Computed values

Compound; Symmetry; System; Theory; Remark; Result; lab value
GdPdGe; P-62m; -; PBEsol+SOC; -; net magnetic moment μ 2.35 Bohr magnetons per atom; -
Mg2Hg2S3Se; R-3m; -; r²SCAN; -; "theoretical density 6.456 g/cm^3; mean nearest-neighbour (NN) spacing 2.694 Å; lattice constant a 3.822 Å; lattice parameter c 38.11 Å; mean Hg-site bond distance (CN = 6) 2.802 Å"; -
Fe4Pt; I4/m; -; PBEsol+DMFT; -; "maximum dynamically screened moment of a d shell in the paramagnetic state 2.117 Bohr magnetons; largest instantaneous d-shell moment m_inst 2.522 Bohr magnetons"; -
BeHgGe2N4; C222; -; PBEsol; -; computed bandgap 0.00 eV; -
PbSiSb2; P3m1; -; PBEsol; -; "density of states within about 0.2 eV of the Fermi energy 0.272 states/eV per atom; average Fermi velocity 6.943 10⁵ m/s"; -
CrPt2; Immm; -; PBEsol; "not the ground state; doubtful"; lowest zone-centre optic mode frequency (negative when imaginary) 111.0 cm^-1; -
niobium monotelluride; P63/mmc; -; r²SCAN; -; "elastic stiffness c13 104.5 GPa; elastic stiffness c33 241.5 GPa; elastic stiffness c44 125.8 GPa; Poisson's ratio (Hill) 0.259; longitudinal acoustic velocity (polycrystalline average) 5.064 km/s; polycrystalline transverse sound velocity 2.890 km/s"; -
GaB3N2P2; -; 2D sheet; HSEsol; doubtful; CBM depth below vacuum 3.29 eV; -
CaBiSeS; R3m; -; HSE06; -; computed bandgap 0.00 eV; -
Ti2CuAl3; P63/mmc; -; HSE06; -; "density of states within about 0.4 eV of the Fermi energy 0.361 states/eV per atom; DOS spin polarization near EF -34.01 %; highest spin magnetic moment among all atomic sites 0.818 Bohr magnetons"; -
ZnN6; C2; -3% biaxial strain in the (001) plane, other dimensions held; HSE06; -; "computed minimum vertical band gap 4.994 eV; orientationally averaged effective hole mass (harmonic average) 1.604 mₑ; strain energy Es 5.385 meV atom⁻¹; avg. in-plane stress (+ = tension) -1.731 GPa"; -
MgHg2S3; Cc; -; HSE06; -; "theoretical density 5.826 g/cm^3; mean nearest-neighbour (NN) spacing 2.489 Å; lattice constant a 7.137 Å; lattice parameter b 12.36 Å; lattice parameter c 7.159 Å; conventional-cell β 109.6 deg"; -
Sr2La2CoW2O12; R-3m; -; PBEsol; -; E_form -2.71 eV per atom; -
Mo2V2FeCoGa2; P-4m2; -; PET-OMat-S (machine-learned potential); -; "elastic stiffness c44 79.00 GPa; Poisson's ratio (Hill) 0.362; longitudinal acoustic velocity (polycrystalline average) 5.392 km/s; polycrystalline transverse sound velocity 2.508 km/s; elastic Debye temperature θD 352.6 K"; -
ZnBiAsO5; P-1; -; PBEsol; -; E_form -1.40 eV per atom; -
YFe2C2; I4/mmm; -; PET-OMat-S (machine-learned potential); without LO-TO splitting; maximum zone-center phonon frequency (no LO-TO splitting) 573 cm^-1; -
C9H7N3OTe; P-1; -; r2SCAN+D3(BJ); -; orientationally averaged effective hole mass (harmonic average) 2.123 mₑ; -
Ba2SnTe5; Cm; -; PET-MAD-S 1.6 (machine-learned potential); -; lowest zone-centre optic mode frequency (negative when imaginary) 32.06 cm^-1; -
HfCoSi; Pnma; -1.2% biaxial strain in the (001) plane; MS-B86bl; -; density of states within about 0.4 eV of the Fermi energy 0.649 states/eV per atom; -
MnVSe3; P21/m; +1.5% biaxial strain in the (001) plane; r2SCAN+rVV10; -; cell volume per atom 20.7 Å^3/atom; -
ZrRuFeGe; F-43m; -; r²SCAN; -; "theoretical density 9.255 g/cm^3; mean nearest-neighbour (NN) spacing 2.654 Å; lattice constant a 6.129 Å; mean Zr-site bond distance (CN = 8) 2.654 Å"; -
ZrAuIn; P-43m; -; EV93; -; density of states within about 0.4 eV of the Fermi energy 0.803 states/eV per atom; -
LiNaTa2O6; Amm2; -; PBEsol; -; computed bandgap 2.47 eV; -
Pd2NiSiGe2; P-4m2; -; MACE-MPA-0 (machine-learned potential); -; lowest zone-centre optic mode frequency (negative when imaginary) 66.65 cm^-1; -
RuPd2NiSi4; Pm; -0.5% uniaxial strain along [010]; r2SCAN+rVV10; -; density of states within about 0.2 eV of the Fermi energy 0.211 states/eV per atom; -
Cd3ZnS3Se; P4/mmm; -; HSE06; -; computed bandgap 0.00 eV; -
ZrHg2Sb; I-4m2; -; HSE06; -; "density of states within about 0.2 eV of the Fermi energy 0.389 states/eV per atom; average Fermi velocity 5.700 10⁵ m/s"; -
Y4SnPTe2; Cmmm; P2/m order with 62% unlike pairs; LDA; -; density of states within about 0.4 eV of the Fermi energy 0.379 states/eV per atom; -
MgScInAl; Pmmm; -; PBEsol; -; "density of states within about 0.2 eV of the Fermi energy 0.330 states/eV per atom; average Fermi velocity 7.091 10⁵ m/s"; -
Ni3As2O8; P-1; -; HSE06; -; "theoretical density 4.857 g/cm^3; mean nearest-neighbour (NN) spacing 1.745 Å; lattice constant a 4.977 Å; lattice parameter b 5.409 Å; lattice parameter c 6.601 Å; mean Ni-site bond distance (CN = 4) 1.990 Å"; Ni3As2O8 (xanthiosite, P21/c): density = 5.388 g/cm³ (X-ray density)
MgV2P2O10; C2/m; -; HSE06; -; "lattice constant a 8.847 Å; lattice parameter b 6.362 Å; lattice parameter c 6.339 Å; theoretical density 3.303 g/cm^3; mean nearest-neighbour (NN) spacing 1.580 Å; conventional-cell β 101.2 deg"; -
BeMn3Te4; P-4m2; +2.25% uniaxial strain along [110], other dimensions held; PBEsol; -; net magnetic moment μ 0.00 Bohr magnetons per atom; -